Simulation summary

| Crystal | Space group | System | Functional | Remark | Result |
|---|---|---|---|---|---|
| YGe | P63/mmc | started as NiAs type | HSE06 | doubtful: it includes the strain energy of another functional's geometry | ΔHf -0.6 eV/atom |
| InAl2 | I4/mmm | - | LDA | - | N(E) within ~0.2 eV of EF 0.419 states/eV per atom; mean Fermi speed 12.03 10⁵ m/s |
| GeBiSbTe4 | Cm | - | r²SCAN+rVV10 | - | a-axis length 28.90 angstrom; b 4.264 angstrom; unit-cell edge length c 7.397 angstrom; density 6.684 g cm⁻³; average distance from each atom to its closest neighbor 2.978 angstrom; lattice parameter β (conventional cell) 94.86 ° |
| Hg3Mn4S3Te4 | R3m | - | PBEsol | - | magnetization M 1.4 μ_B/atom |
| CrPt | P4/mmm | -2% uniaxial strain along [001] | r²SCAN | - | theoretical energy band gap 0.0 eV |
| Ni5Cu3 | Cmmm | - | MACE-MPA-0 (machine-learned potential) | - | ΔHf 0.0 eV/atom |
| Hg5Se4Te | R3m | +1.5% biaxial strain in the (0001) plane | r²SCANh | - | theoretical energy band gap 0.0 eV |
| YAgSe2 | R-3m | - | HSE06 | - | theoretical smallest direct gap 3.015 eV |
| Ac2SiCl2 | P-3m1 | - | rev-vdW-DF2 | - | ΔHf -1.7 eV/atom |
| TiTaS2Te2 | P3m1 | - | LDA | doubtful: it includes the strain energy of another functional's geometry | ΔHf -0.9 eV/atom |
| CoCu11 | C2/m | - | PBEsol | without LO-TO splitting | ω_max(Γ) 271 1/cm |
| C2N2Te | Cmce | at 3 GPa | PBE0-1/3 | - | theoretical energy band gap 5.3 eV |